Calculated properties

| Formula | Case | Functional | Remark | C-I distance in the transition state (breaking bond) [Å] | Magnitude of the transition state's imaginary frequency (rigid slab) [cm-1] | Net Bader charge on the adsorbate in the transition state [e] | Zero-point correction to the forward barrier [eV] |
|---|---|---|---|---|---|---|---|
| the reaction CH3CH2I* → C2H5* + I* on Ir(111) precovered with 7.8 Cl per nm² | 1.03 nm² cell | rev-vdW-DF2 | the barrier may be too high, as the path starts above the reactants' lowest state; the layer rearranges into a higher form than its reference, and a lower one may exist; the search may have missed a lower arrangement of the layer; a lower path, on which other bonds change too, may exist | 3.16 | 83 | 0.46 | -0.09 |